Calculations on AlHf3S6 [I4_1/amd, no. 141] with r²SCAN+rVV10 yield a formation energy of -1.59 eV/atom.

Calculations on Cu3GeO4 [C2/m, no. 12] with r²SCAN+U (remark: the magnetic order is undecided) yield a largest atomic moment of 0.69 μB, a magnetisation of 0.13 T and a lead of parallel spins over the best other order of 0.0 meV per magnetic atom.

Calculations on a (2 1 1) slab of Hf3Ge [P4_2/n, no. 86] with r2SCAN meta-GGA yield a surface energy of 2.06 J/m2.

Calculations on LiCuBe6Al [P3m1, no. 156] with r2SCAN meta-GGA yield a density of 2.93 g/cm³, an energy above competing phases of 25 meV/atom, a cohesive energy of 3.61 eV/atom and a states at Fermi level of 0.21 per eV per atom.

Calculations on Nb12SnGe3 [Fm-3, no. 202] with r2SCAN meta-GGA yield a volume of 17.4 Å³/atom.

Calculations on ScSnSbO6 [P4_2nm, no. 102] (temperature: 300) with r2SCAN meta-GGA yield a lattice thermal conductivity in its best direction at 300 K by the Boltzmann equation in r2SCAN of 29.06 W/(m K), a mean lattice thermal conductivity with one isotope of each element at 300 K by the Boltzmann equation in r2SCAN of 26.31 W/(m K), a share of the heat-carrying phonons' scattering that is by four-phonon collisions at 300 K by the Boltzmann equation in r2SCAN of 2.6 %, a free path beyond which half of the heat is carried at 300 K by the Boltzmann equation in r2SCAN of 107.1 nm, a lattice thermal conductivity along a at 300 K by the Boltzmann equation in r2SCAN of 23.97 W/(m K) and a lattice thermal conductivity along b at 300 K by the Boltzmann equation in r2SCAN of 23.97 W/(m K).

With HSE06 hybrid DFT, we obtain for Bi2O(SeO4)2 [P-1, no. 2] a computed least direct gap of 4.71 eV and a computed band gap with spin-orbit coupling of 4.18 eV.

With r2SCAN meta-GGA, we obtain for CuAuBe2 [Fm-3m] a computed band gap of 0.00 eV.

With r2SCAN meta-GGA, we obtain for BaFe2N2 [Ibam, no. 72] a largest atomic moment of 2.54 μB and a magnetisation of 0.00 T.

With r²SCAN+U, we obtain for Ni3Pt3Rh4Ir2O18 [P3, no. 143] a shear modulus of 98 GPa and a Young's modulus of 257 GPa.

With AMSET without the carriers' screening of phonons (r²SCAN's bands fitted to HSE06's, with spin-orbit coupling), we obtain for As2Te2Se [P2_1/c, no. 14] (temperature: 600, bands: hse06, carriers: electrons, doping: 19) a mobility of electrons at 600 K by AMSET of 35 cm²/(V s), a mobility of electrons at 600 K by AMSET along the second-best axis of 30 cm²/(V s), a share of polar phonons in the pure crystal's scattering of electrons at 600 K of 85 %, a rate at which polar phonons scatter electrons in the pure crystal at 600 K of 61.3 per ps, a mobility with 10¹⁹ electrons per cm³ at 600 K by AMSET of 27 cm²/(V s) and a conductivity with 10¹⁹ electrons per cm³ at 600 K by AMSET of 43 S/cm.

Calculations on BaAl4Se7 [Pc, no. 7] with HSEsol, of the electrons alone, at long wavelengths yield a birefringence of 0.052 and a refractive index of 2.314.

With r2SCAN meta-GGA, we obtain for HgTe3 [C2, no. 5] a shear modulus of 11 GPa and a Young's modulus of 27 GPa.

Calculations on NaSrCaAu2 [P4_2/mnm, no. 136] with phonons alone in r²SCAN, at 300 K yield a mean free path of electrons at 300 K in r2SCAN of 11.0 nm.

Calculations on Ta2WSi6 [C222, no. 21] with r2SCAN meta-GGA yield a density of 9.39 g/cm³, an energy above competing phases of 30 meV/atom, a cohesive energy of 6.13 eV/atom and a states at Fermi level of 0.25 per eV per atom.

With r²SCAN+rVV10, we obtain for VMoTe2Cl6O3F7 [Pm, no. 6] a computed band gap of 2.88 eV.

With r2SCAN meta-GGA, we obtain for the (100) surface of SrCa2PbSe4 [P4/mmm] a surface energy of 0.36 J/m2.

With r2SCAN meta-GGA, we obtain for AgGa2AsS2 [P6_3mc, no. 186] a computed band gap of 1.36 eV.

With r²SCAN, for one domain at 0 K, we obtain for Ba2MoO5 [I4cm, no. 108] a size of the longitudinal piezoelectric coefficient d along c of 20.6 pC/N.

With r²SCAN+rVV10, we obtain for Tl2PdAs4Se6S2 [P-1, no. 2] a shear modulus of 10 GPa and a Young's modulus of 25 GPa.

With r²SCAN+rVV10, we obtain for Mg4Sn3GeN8 [Pm, no. 6] a magnetic moment of 0.00 μB/atom.

With r2SCAN meta-GGA, we obtain for MgTa4O11 [C2, no. 5] a density of 8.18 g/cm³, an energy above competing phases of 20 meV/atom and a cohesive energy of 7.15 eV/atom.

With r²SCAN+rVV10, we obtain for Ni2SbTe2 [P6_3/mmc, no. 194] a magnetic moment of 0.00 μB/atom.

With r²SCAN+rVV10, we obtain for Be3TeS2 [Cmc2_1, no. 36] (temperature: 300) a lattice thermal conductivity along c at 300 K by the Boltzmann equation in r2SCAN of 35.72 W/(m K).